First-principles data

We ran rev-vdW-DF2 on the B-transfer step from adsorbed BBB to the Mo(110) surface, BBB* → B2* + B* (remark: this method missed its lab check; a much lower path may exist) and found that its activation energy from the adsorbed reactant is 1.25 eV.

We ran rev-vdW-DF2 on breakdown of CHCHCHC already adsorbed on ruthenium (0001) into CHCHC* and CH* (remark: this method missed its lab check) and found that its activation energy from the adsorbed reactant is 0.83 eV.